crystal	space group	case	method	remark	result
4H-SiC	P63mc	Be on Si's site next to interstitial O, 4H polytype, charge -1, spin 1/2, on the quasi-cubic site of Si, about Cs symmetry	HSE06	-	total beryllium spin population 0.00 electrons; total carbon spin population 0.84 electrons; total oxygen spin population 0.08 electrons; total silicon spin population 0.07 electrons
gas-phase dissociative ionization e⁻ + VCl3(OSiMe3) → VCl2(OSiMe3) + Cl⁺ + 2 e⁻	-	-	ωB97M-V//ωB97X-D3(BJ)	not checked against measurements	thermochemical threshold E_th(0 K) 15.99 eV
aluminum nitride	-	manganese on the aluminum site, charge -1, spin 5/2, about C3v symmetry, nucleus: Mn with 4 N at 2.06 to 2.08 Å, part of the defect and with the most spin	HSE06	not checked against measurements	⁵⁵Mn quadrupole coupling constant C_Q 6.03 MHz; asymmetry of the EFG tensor 0.00
SiH2I2 adsorbed on Si-terminated IrSi(011) (axes b < a < c) precovered with 7.6 Si per nm²	-	surface cell area 1.57 nm²	rev-vdW-DF2	this method missed its lab check on clean surfaces; an adsorbed state may be short-lived; it may split as it lands; it binds differently on the clean surface	change in adsorption energy relative to the clean surface (positive = weaker binding) 0.14 eV
uncovered (111) face of palladium	-	Cl atom (in Cl3Si; bonded to Si; one of 2 alike) of reacted Si2Cl6 (split into Cl3Si (on Pd), 2 × Cl (on Pd) and ClSi (on Pd)), 0.95 nm⁻² coverage	PBEsol ΔSCF on r2SCAN+rVV10 geometries	its lab check passed, but had no case like this; other products may be lower	binding energy of the Cl 2p3/2 photoemission line (zero at the Fermi level, calibrated using one measured line) 198.29 eV
(OH + H)/Si(100)-(2×1) (one pair per dimer, all OH on one side of the row)	-	surface O atom (bonded to H and Si, and to Ga of the adsorbate; donating an H bond to O; 0.1 Å below the adsorbate-free surface's top heavy atom) beside intact adsorbed GaCl3, 0.85 nm⁻² coverage	r2SCAN on r2SCAN+rVV10 geometries	the surface is metastable, as it has a lower form	atoms-in-molecules (AIM) charge on O in the ground state -1.47 e; QTAIM charge of O in the presence of the core hole, including the hole's charge -1.10 e
monoclinic HfO2	P21/c	Pd on Hf's site, charge +2, spin 1, about C1 symmetry, nucleus: O with 3 Hf at 2.03 to 2.19 Å, 2.7 Å from the atom with the most spin	PBEsol on HSE06 geometries	-	¹⁷O Fermi contact term -3.96 MHz; anisotropic part b of the ¹⁷O hyperfine interaction (A∥ = a_iso + 2b) -7.49 MHz; e²qQ/h for ¹⁷O -1.65 MHz; atomic spin population (Voronoi partitioning) 0.102 electrons
bare, unpassivated (110) GaAs	-	O atom (bonded to C) of intact adsorbed CO, 0.74 nm⁻² coverage	r2SCAN on r2SCAN+rVV10 geometries	-	atoms-in-molecules (AIM) charge on O in the ground state -1.10 e
wurtzite GaN	P63mc	B on Ga's site next to interstitial Li, charge +1, Cs symmetry	HSE06 at r2SCAN's lattice	-	shortest Li–N bond length at the defect 1.863 Å; shortest B–N bond length at the defect 1.586 Å
Nb	Im-3m	cleavage on the (211) plane, cut between atomic planes 1.35 Å apart	PBEsol on rescaled r2SCAN geometries	not checked against measurements; may be of another magnetic state	relaxed work of separation W_sep in the 1×1 surface cell (both surfaces combined) 5.28 J/m²; rigid W_sep (both faces together, unrelaxed) 5.60 J/m²; maximum traction under rigid separation (estimated at the r2SCAN peak-traction opening) 28.9 GPa
a-HfO2/a-InGaZn4O7 stack	-	O atom (bonded to 2 Zn at 1.92 to 1.97 Å and 2 In at 2.13 to 2.35 Å; 5.0 Å from the defect's centre; 2.9 Å into the amorphous InGaZn4O7 from the interface) at an O vacancy (charge 0; 0.6 Å into the amorphous InGaZn4O7 from the interface) in a stack	HSE06 ΔSCF	atoms' shifts narrowly missed their lab check; one small model of the interface	O 1s CLS vs. mean BE inside defect-free a-InGaZn4O7 -0.51 eV
bare, unpassivated (100) TiN	-	C atom (in C4H10Ga; bonded to 3 H and C; one of 2 alike) of the adsorbed product of the step GaEt3 → GaEt2* + Et*, 0.86 nm⁻² coverage	r2SCAN ΔSCF on r2SCAN+rVV10 geometries	not checked against measurements; the product may have lower forms; the hole is probably overscreened in this small cell; a charge-transfer final state, so the main line may lie higher	C 1s core-level shift vs. C bonded to 3 H and C in gaseous TEGa (adsorbate-free surface work function added) -2.01 eV; final-state (screening) part of the C 1s shift (relative to C bonded to 3 H and C in gaseous GaEt3, after adding the adsorbate-free surface's work function) -1.52 eV